DFT results

Within r2SCAN, against HSE06's band edges, interstitial Ag in La4Ti3O12 [R-3] is found to have a defect's donor level, below the conduction-band bottom of 0.95 eV and a defect's deepest level, from the nearer band edge of 1.20 eV.
A nitrogen interstitial ($\mathrm{N_{i}}$) in Ge1 Hf3 O8 [I$\bar{4}$2m, #121] was studied in r2SCAN, against HSE06's band edges, where its defect's donor level, below the conduction-band bottom equals 4.61 eV, its defect's acceptor level, above the valence-band top equals 2.66 eV and its defect's deepest level, from the nearer band edge equals 2.66 eV.
Within r2SCAN, against HSE06's band edges, a nitrogen atom occupying an oxygen lattice site (NO) in magnesium nickel oxide (Mg$_6$NiO$_8$) [Fm$\bar{3}$m, #225] is found to have a defect's donor level, below the conduction-band bottom of 1.88 eV, a defect's acceptor level, above the valence-band top of 2.60 eV, a defect's deepest level, from the nearer band edge of 1.31 eV, a peak of the defect's emission of 1.85 eV and a defect's classical barrier to capture of 1.13 eV.
Interstitial Cu in As2Te2Se [R-3m] was studied in a hydrogen-like model (on r2SCAN+rVV10's band mass) (remark: a hydrogen-like estimate), where its defect's donor level, below the conduction-band bottom equals 0.00 eV and its defect's deepest level, from the nearer band edge equals 0.00 eV.